Simulation summary

| compound | case | functional | remark | result |
|---|---|---|---|---|
| adsorbed HCl on a bare α-Al₂O₃ (11̄02) surface | coverage 0.82 per nm², intact | r²SCAN+rVV10 | at best metastable, as a reacted form is lower in r2SCAN+rVV10 | energy cost of deforming the surface to its adsorbed geometry 0.05 eV; distortion energy of the adsorbate, E_dist,ads 0.00 eV; interaction energy between the distorted adsorbate and distorted surface -0.61 eV; nonlocal dispersion component of E_ads -0.15 eV; adsorption-induced change in zero-point energy 0.05 eV; maximum adsorbate vibrational wavenumber (harmonic approximation) 2887 cm⁻¹ |
| (1,3-cyclohexadiene)(methylcyclopentadienyl)iridium adsorbed on Ir(111), with a quarter layer of O in fcc hollows (2×2) | coverage 0.98 per nm², intact | r²SCAN+rVV10 | - | energy cost of deforming the surface to its adsorbed geometry 0.15 eV; distortion energy of the adsorbate, E_dist,ads 1.59 eV; interaction energy between the distorted adsorbate and distorted surface -3.28 eV; nonlocal dispersion component of E_ads -0.97 eV |
| 1,2,4-triazole adsorbed on bare W(110) | coverage 0.88 per nm², intact | r²SCAN+rVV10 | - | energy cost of deforming the surface to its adsorbed geometry 0.30 eV; distortion energy of the adsorbate, E_dist,ads 2.48 eV; interaction energy between the distorted adsorbate and distorted surface -5.35 eV; nonlocal dispersion component of E_ads -0.54 eV |
| dicobalt hexacarbonyl tert-butylacetylene adsorbed on β-Si3N4(0001) with 6.0 NH2 and 6.0 NH per nm² | coverage 0.67 per nm², intact | r²SCAN+rVV10 | - | energy cost of deforming the surface to its adsorbed geometry 0.03 eV; distortion energy of the adsorbate, E_dist,ads 0.01 eV; interaction energy between the distorted adsorbate and distorted surface -0.92 eV; nonlocal dispersion component of E_ads -0.60 eV |
| HfCl4 adsorbed on hydroxylated wurtzite ZnO(0001), with 5.6 bridging OH per nm² | coverage 0.92 per nm², intact | r²SCAN+rVV10 | the slab has an unscreened polarization field; a bond of the surface opens | energy cost of deforming the surface to its adsorbed geometry 3.23 eV; distortion energy of the adsorbate, E_dist,ads 2.44 eV; interaction energy between the distorted adsorbate and distorted surface -9.49 eV; nonlocal dispersion component of E_ads -0.54 eV; adsorption-induced change in zero-point energy 0.02 eV; maximum adsorbate vibrational wavenumber (harmonic approximation) 386 cm⁻¹ |
| acetone adsorbed on Si(100)-(2×1), with one Cl on each dimer atom | coverage 0.85 per nm², intact | r²SCAN+rVV10 | at best metastable, as a reacted form is lower in r2SCAN+rVV10 | energy cost of deforming the surface to its adsorbed geometry 0.00 eV; distortion energy of the adsorbate, E_dist,ads 0.00 eV; interaction energy between the distorted adsorbate and distorted surface -0.26 eV; nonlocal dispersion component of E_ads -0.16 eV |
| HfCl₄ on the pristine bixbyite Y₂O₃ (111) surface | coverage 0.52 per nm², intact | r²SCAN+rVV10 | at best metastable, as a reacted form is lower in r2SCAN+rVV10 | energy cost of deforming the surface to its adsorbed geometry 1.66 eV; distortion energy of the adsorbate, E_dist,ads 2.56 eV; interaction energy between the distorted adsorbate and distorted surface -8.09 eV; nonlocal dispersion component of E_ads -0.51 eV; adsorption-induced change in zero-point energy 0.02 eV; maximum adsorbate vibrational wavenumber (harmonic approximation) 384 cm⁻¹ |
| atomic H adsorbed on bare diamond(100), with symmetric dimers (2×1) | coverage 0.99 per nm² | r²SCAN+rVV10 | - | energy cost of deforming the surface to its adsorbed geometry 0.79 eV; interaction energy between the distorted adsorbate and distorted surface -5.03 eV; nonlocal dispersion component of E_ads -0.03 eV; adsorption-induced change in zero-point energy 0.32 eV; maximum adsorbate vibrational wavenumber (harmonic approximation) 2968 cm⁻¹ |
| acetylacetone (enol) adsorbed on bare β-Mo2N(001) | coverage 0.69 per nm², intact | r²SCAN+rVV10 | the surface is metastable, as it has a lower form | energy cost of deforming the surface to its adsorbed geometry 0.73 eV; distortion energy of the adsorbate, E_dist,ads 2.83 eV; interaction energy between the distorted adsorbate and distorted surface -6.56 eV; nonlocal dispersion component of E_ads -0.71 eV |
| SiH3(NEt2) adsorbed on a free monolayer of MoS2 | coverage 0.72 per nm², intact | r²SCAN+rVV10 | - | energy cost of deforming the surface to its adsorbed geometry 0.00 eV; distortion energy of the adsorbate, E_dist,ads 0.03 eV; interaction energy between the distorted adsorbate and distorted surface -0.54 eV; nonlocal dispersion component of E_ads -0.39 eV |
| HfCl4 adsorbed on bare monoclinic ZrO2(001) | coverage 0.93 per nm², intact | r²SCAN+rVV10 | partly dissociated, with a bond stretched by over 18%; the surface is metastable, as it has a lower form; a bond of the surface opens | energy cost of deforming the surface to its adsorbed geometry 2.56 eV; distortion energy of the adsorbate, E_dist,ads 3.16 eV; interaction energy between the distorted adsorbate and distorted surface -10.01 eV; nonlocal dispersion component of E_ads -0.65 eV; adsorption-induced change in zero-point energy 0.04 eV; maximum adsorbate vibrational wavenumber (harmonic approximation) 373 cm⁻¹ |
| SiH(NMe2)3 adsorbed on α-cristobalite SiO2(101) with 2.4 OSiMe3 and 2.4 OH per nm² | coverage 0.61 per nm², intact | r²SCAN+rVV10 | distant slab atoms move, so it may depend on the cell's size; one of several forms of this termination | energy cost of deforming the surface to its adsorbed geometry 0.51 eV; distortion energy of the adsorbate, E_dist,ads 0.15 eV; interaction energy between the distorted adsorbate and distorted surface -1.41 eV; nonlocal dispersion component of E_ads -0.75 eV |
| InCp adsorbed on hydroxylated bixbyite In2O3(111), with 3.4 bridging OH per nm² | coverage 0.56 per nm², intact | r²SCAN+rVV10 | - | energy cost of deforming the surface to its adsorbed geometry 0.13 eV; distortion energy of the adsorbate, E_dist,ads 0.01 eV; interaction energy between the distorted adsorbate and distorted surface -1.15 eV; nonlocal dispersion component of E_ads -0.48 eV |
| ZrCp(NMe2)3 adsorbed on amorphous InGaZnO4 with 6.9 OH per nm² | coverage 0.86 per nm², intact | r²SCAN+rVV10 | one small patch, and a learned potential made the glass; the surface is metastable, as it has a lower form; at best metastable, as a reacted form is lower in r2SCAN+rVV10 | energy cost of deforming the surface to its adsorbed geometry 1.95 eV; distortion energy of the adsorbate, E_dist,ads 2.21 eV; interaction energy between the distorted adsorbate and distorted surface -5.83 eV; nonlocal dispersion component of E_ads -1.26 eV |
| HCl on 4H-polytype SiC(0001) whose top Si atoms each carry one H | coverage 1.02 per nm², intact | r²SCAN+rVV10 | - | energy cost of deforming the surface to its adsorbed geometry 0.00 eV; distortion energy of the adsorbate, E_dist,ads 0.00 eV; interaction energy between the distorted adsorbate and distorted surface -0.11 eV; nonlocal dispersion component of E_ads -0.08 eV; adsorption-induced change in zero-point energy 0.02 eV; maximum adsorbate vibrational wavenumber (harmonic approximation) 2875 cm⁻¹ |
| Ti(NMe2)4 adsorbed on bare C54-TiSi2(001) | coverage 0.64 per nm², intact | r²SCAN+rVV10 | partly dissociated, with a bond stretched by over 18%; the thin slab distorts; the surface is metastable, as it has a lower form | energy cost of deforming the surface to its adsorbed geometry 0.47 eV; distortion energy of the adsorbate, E_dist,ads 4.00 eV; interaction energy between the distorted adsorbate and distorted surface -7.41 eV; nonlocal dispersion component of E_ads -1.06 eV |
| AlMe2(OiPr) adsorbed on fluorinated monoclinic HfO2(-111), with 18.3 F per nm² | coverage 0.76 per nm², intact | r²SCAN+rVV10 | the surface is metastable, as it has a lower form; a bond of the surface opens | energy cost of deforming the surface to its adsorbed geometry 2.73 eV; distortion energy of the adsorbate, E_dist,ads 1.24 eV; interaction energy between the distorted adsorbate and distorted surface -6.16 eV; nonlocal dispersion component of E_ads -0.28 eV |
| SiH4 adsorbed on bare Cu(100) | coverage 0.99 per nm², intact | r²SCAN+rVV10 | at best metastable, as a reacted form is lower in r2SCAN+rVV10 | energy cost of deforming the surface to its adsorbed geometry 0.06 eV; distortion energy of the adsorbate, E_dist,ads 1.35 eV; interaction energy between the distorted adsorbate and distorted surface -2.19 eV; nonlocal dispersion component of E_ads -0.25 eV; adsorption-induced change in zero-point energy -0.02 eV; maximum adsorbate vibrational wavenumber (harmonic approximation) 2196 cm⁻¹ |
| hydroxylated β-Ga₂O₃(010) (5.8 terminal + 5.8 bridging OH per nm²) with adsorbed MoO₂Cl₂ | coverage 0.73 per nm², intact | r²SCAN+rVV10 | - | energy cost of deforming the surface to its adsorbed geometry 0.80 eV; distortion energy of the adsorbate, E_dist,ads 1.25 eV; interaction energy between the distorted adsorbate and distorted surface -3.65 eV; nonlocal dispersion component of E_ads -0.41 eV; adsorption-induced change in zero-point energy 0.02 eV; maximum adsorbate vibrational wavenumber (harmonic approximation) 1019 cm⁻¹ |
| SF6 adsorbed on fluorinated rutile TiO2(110), with 5.2 terminal F and 5.2 bridging F per nm² | coverage 0.87 per nm², intact | r²SCAN+rVV10 | the surface is metastable, as it has a lower form | energy cost of deforming the surface to its adsorbed geometry 0.00 eV; distortion energy of the adsorbate, E_dist,ads 0.00 eV; interaction energy between the distorted adsorbate and distorted surface -0.27 eV; nonlocal dispersion component of E_ads -0.21 eV |
| Hf(OtBu)4 adsorbed on bare Cu2O(111) | coverage 0.81 per nm², intact | r²SCAN+rVV10 | - | energy cost of deforming the surface to its adsorbed geometry 1.23 eV; distortion energy of the adsorbate, E_dist,ads 2.68 eV; interaction energy between the distorted adsorbate and distorted surface -7.30 eV; nonlocal dispersion component of E_ads -1.60 eV |
| GaEt3 adsorbed on bare TiN(100) | coverage 0.86 per nm², intact | r²SCAN+rVV10 | - | energy cost of deforming the surface to its adsorbed geometry 0.16 eV; distortion energy of the adsorbate, E_dist,ads 0.70 eV; interaction energy between the distorted adsorbate and distorted surface -2.58 eV; nonlocal dispersion component of E_ads -0.75 eV |
| O₂ on clean CoSi₂(111) with a Si-Co-Si trilayer termination | coverage 0.91 per nm², intact | r²SCAN+rVV10 | at best metastable, as a reacted form is lower in r2SCAN+rVV10; a bond of the surface opens | energy cost of deforming the surface to its adsorbed geometry 1.09 eV; distortion energy of the adsorbate, E_dist,ads 1.79 eV; interaction energy between the distorted adsorbate and distorted surface -5.08 eV; nonlocal dispersion component of E_ads -0.08 eV; adsorption-induced change in zero-point energy 0.06 eV; maximum adsorbate vibrational wavenumber (harmonic approximation) 789 cm⁻¹ |
| H₂O adsorbed on a bare GaAs(110) slab | coverage 0.74 per nm², intact | r²SCAN+rVV10 | - | energy cost of deforming the surface to its adsorbed geometry 0.14 eV; distortion energy of the adsorbate, E_dist,ads 0.01 eV; interaction energy between the distorted adsorbate and distorted surface -1.12 eV; nonlocal dispersion component of E_ads -0.11 eV; adsorption-induced change in zero-point energy 0.09 eV; maximum adsorbate vibrational wavenumber (harmonic approximation) 3553 cm⁻¹ |
| MgCp2 adsorbed on bare cubic TaN(100), distorted | coverage 0.65 per nm², intact | r²SCAN+rVV10 | partly dissociated, with a bond stretched by over 18%; the thin slab distorts; the surface is metastable, as it has a lower form | energy cost of deforming the surface to its adsorbed geometry 0.28 eV; distortion energy of the adsorbate, E_dist,ads 1.41 eV; interaction energy between the distorted adsorbate and distorted surface -3.28 eV; nonlocal dispersion component of E_ads -0.74 eV |
| Ta(NMe2)5 adsorbed on Mo(110), with half a layer of O in threefold hollows (2×1) | coverage 0.89 per nm², intact | r²SCAN+rVV10 | at best metastable, as a reacted form is lower in r2SCAN+rVV10 | energy cost of deforming the surface to its adsorbed geometry 0.04 eV; distortion energy of the adsorbate, E_dist,ads 0.14 eV; interaction energy between the distorted adsorbate and distorted surface -1.58 eV; nonlocal dispersion component of E_ads -1.04 eV |
| AlMe2(OiPr) adsorbed on Si0.5Ge0.5(100), with OH on each dimer's Si and H on its Ge, on alternate sides of the row | coverage 0.82 per nm², intact | r²SCAN+rVV10 | one random arrangement of the alloy; at best metastable, as a reacted form is lower in r2SCAN+rVV10 | energy cost of deforming the surface to its adsorbed geometry 2.43 eV; distortion energy of the adsorbate, E_dist,ads 1.04 eV; interaction energy between the distorted adsorbate and distorted surface -4.99 eV; nonlocal dispersion component of E_ads -0.55 eV |
| SiH₂Cl₂ over hydroxylated h-La₂O₃(0001) (hexagonal, 10.0 OH per nm²) | coverage 0.83 per nm², intact | r²SCAN+rVV10 | partly dissociated, with a bond stretched by over 18%; one of several forms of this termination; the surface is metastable, as it has a lower form; at best metastable, as a reacted form is lower in r2SCAN+rVV10; a bond of the surface opens | energy cost of deforming the surface to its adsorbed geometry 1.89 eV; distortion energy of the adsorbate, E_dist,ads 3.25 eV; interaction energy between the distorted adsorbate and distorted surface -7.19 eV; nonlocal dispersion component of E_ads -0.33 eV; adsorption-induced change in zero-point energy 0.04 eV; maximum adsorbate vibrational wavenumber (harmonic approximation) 2292 cm⁻¹ |
| SnCl4 adsorbed on bare Ge(100), with buckled dimers (p(2×2)) | coverage 0.78 per nm², intact | r²SCAN+rVV10 | partly dissociated, with a bond stretched by over 18%; the gap nearly closes, so it's sensitive to the cell and method; at best metastable, as a reacted form is lower in r2SCAN+rVV10 | energy cost of deforming the surface to its adsorbed geometry 1.17 eV; distortion energy of the adsorbate, E_dist,ads 5.30 eV; interaction energy between the distorted adsorbate and distorted surface -9.40 eV; nonlocal dispersion component of E_ads -0.53 eV; adsorption-induced change in zero-point energy -0.01 eV; maximum adsorbate vibrational wavenumber (harmonic approximation) 293 cm⁻¹ |
| SiF4 adsorbed on bare rutile SnO2(110) | coverage 0.78 per nm², intact | r²SCAN+rVV10 | at best metastable, as a reacted form is lower in r2SCAN+rVV10 | energy cost of deforming the surface to its adsorbed geometry 0.42 eV; distortion energy of the adsorbate, E_dist,ads 2.15 eV; interaction energy between the distorted adsorbate and distorted surface -3.55 eV; nonlocal dispersion component of E_ads -0.29 eV; adsorption-induced change in zero-point energy 0.02 eV; maximum adsorbate vibrational wavenumber (harmonic approximation) 986 cm⁻¹ |
| ZnEt2 adsorbed on GaN(0001), with NH2 on three in four of the top Ga atoms and NH3 on the rest | coverage 0.95 per nm², intact | r²SCAN+rVV10 | the slab has an unscreened polarization field | energy cost of deforming the surface to its adsorbed geometry 0.02 eV; distortion energy of the adsorbate, E_dist,ads 0.05 eV; interaction energy between the distorted adsorbate and distorted surface -0.64 eV; nonlocal dispersion component of E_ads -0.35 eV |
| SiCl₄ adsorbed on a bare ZrN(100) slab | coverage 0.73 per nm², intact | r²SCAN+rVV10 | partly dissociated, with a bond stretched by over 18%; at best metastable, as a reacted form is lower in r2SCAN+rVV10 | energy cost of deforming the surface to its adsorbed geometry 0.56 eV; distortion energy of the adsorbate, E_dist,ads 5.65 eV; interaction energy between the distorted adsorbate and distorted surface -9.74 eV; nonlocal dispersion component of E_ads -0.49 eV; adsorption-induced change in zero-point energy -0.04 eV; maximum adsorbate vibrational wavenumber (harmonic approximation) 505 cm⁻¹ |